First-principles data

r²SCAN, for one domain at 0 K run on trigonal BaMnO6Te (P312) finished: magnitude of the longitudinal piezoelectric coefficient d33 along c = 0.0 pC/N